r²SCAN+rVV10 predicts that the reaction Si-H + NH3 → Si-NH2 + H2 of one molecule with one Si-H bond in amorphous silicon nitride with excess silicon and 13 at.% incorporated H (SiN:H, simulated as Si52N56H16) (at one 1.48 Å bond picked as typical, with the attacked Si bonded to H at 1.48, N at 1.75, N at 1.77 and Si at 2.41 Å, and the leaving H to 1 Si) (remark: this method missed its lab check on reaction energies; the glass is a bond-switching model; other bonds change too) has a ΔrG at 25 °C and gas partial pressures of 1 bar each, with the by-product released as a gas of -0.34 eV, a ΔrG at 400 °C and gas partial pressures of 1 bar each, with the by-product released as a gas of -0.18 eV and a ΔrG at 900 °C and gas partial pressures of 1 bar each, with the by-product released as a gas of 0.00 eV.
r²SCAN+rVV10 predicts that the reaction Si-N + HBr → Si-Br + H-N of one molecule with one Si-N bond in Si4O5N2 in the amorphous state (at one 1.75 Å bond picked for a low transition state, with the attacked Si bonded to 2 O and 2 N, and the leaving N to 3 Si at angles of 115° and 129° to the bond) (remark: this method missed its lab check on reaction energies; a learned potential made the glass; the attacked bond doesn't fully break) has a Gibbs free energy of reaction at 25 °C with each gas at 1 bar of 0.38 eV, a Gibbs free energy of reaction at 400 °C with each gas at 1 bar of 0.97 eV and a Gibbs free energy of reaction at 900 °C with each gas at 1 bar of 1.74 eV.
r²SCAN+rVV10 gives the reaction Zn-O + HCl → Zn-Cl + H-O of one molecule with one Zn-O bond in Zn2SiO4 in the amorphous state (at one 1.95 Å bond picked as typical, with the attacked Zn bonded to 4 O, and the leaving O to 1 Si and 2 Zn at angles of 109° and 135° to the bond) (remark: this method missed its lab check on reaction energies; a learned potential made the glass; other bonds change too; the search is unsure in glasses with a metal; the molecule falls apart with no barrier) a Gibbs free energy of reaction at 25 °C with each gas at 1 bar of 1.31 eV, a Gibbs free energy of reaction at 400 °C with each gas at 1 bar of 1.93 eV and a Gibbs free energy of reaction at 900 °C with each gas at 1 bar of 2.72 eV.
r²SCAN+rVV10 gives the reaction Hf-O + HCl → Hf-Cl + H-O of one molecule with one Hf-O bond in amorphous Hf2Si2O5N2 (at one 2.33 Å bond picked as typical, with the attacked Hf bonded to 5 O and 3 N, and the leaving O to 1 Si and 2 Hf at angles of 92° and 100° to the bond) (remark: this method missed its lab check on reaction energies; a learned potential made the glass; other bonds change too; the search is unsure in glasses with a metal; the molecule falls apart with no barrier; includes a lasting rearrangement of the glass) a Gibbs free energy of reaction at 25 °C with each gas at 1 bar of 0.81 eV, a Gibbs free energy of reaction at 400 °C with each gas at 1 bar of 1.40 eV and a Gibbs free energy of reaction at 900 °C with each gas at 1 bar of 2.16 eV.
r²SCAN+rVV10 predicts that the reaction La-O + CH3OH → La-OCH3 + H-O of one molecule with one La-O bond in La2Si2O7 in the amorphous state (at one 2.36 Å bond picked for a low transition state, with the attacked La bonded to 6 O, and the leaving O to 1 Si and 2 La at angles of 101° and 165° to the bond) (remark: this method missed its lab check on reaction energies; a learned potential made the glass; other bonds change too; the search is unsure in glasses with a metal) has a Gibbs free energy of reaction at 25 °C with each gas at 1 bar of -0.07 eV, a Gibbs free energy of reaction at 400 °C with each gas at 1 bar of 0.68 eV and a Gibbs free energy of reaction at 900 °C with each gas at 1 bar of 1.64 eV.
r²SCAN+rVV10 predicts that the reaction La-O + NH3 → La-NH2 + H-O of one molecule with one La-O bond in La2O3 in the amorphous state (at one 3.6 Å bond picked for a low transition state and for a low product, with the attacked La bonded to 6 O, and the leaving O to 4 La at angles of 75°, 89°, 133° and 148° to the bond) (remark: this method missed its lab check on reaction energies; a learned potential made the glass; other bonds change too; the search is unsure in glasses with a metal; the molecule falls apart with no barrier; the attacked bond doesn't fully break; counted from a lower form of the glass) has a Gibbs free energy of reaction at 25 °C with each gas at 1 bar of -0.42 eV, a Gibbs free energy of reaction at 400 °C with each gas at 1 bar of 0.21 eV and a Gibbs free energy of reaction at 900 °C with each gas at 1 bar of 0.99 eV.
r²SCAN+rVV10 predicts that the reaction Si-C + CH3OH → Si-OCH3 + H-C of one molecule with one Si-C bond in amorphous SiOCN with 11 at.% H (Si40O40N18C10H14 model) (at one 1.98 Å bond picked for a low transition state and for a low product, with the attacked Si bonded to 2 O, 1 N and 1 C, and the leaving C to 2 H and 2 Si at angles of 97°, 109° and 140° to the bond) (remark: this method missed its lab check on reaction energies; the glass is a bond-switching model) has a Gibbs free energy of reaction at 25 °C with each gas at 1 bar of -2.66 eV, a Gibbs free energy of reaction at 400 °C with each gas at 1 bar of -2.05 eV and a Gibbs free energy of reaction at 900 °C with each gas at 1 bar of -1.28 eV.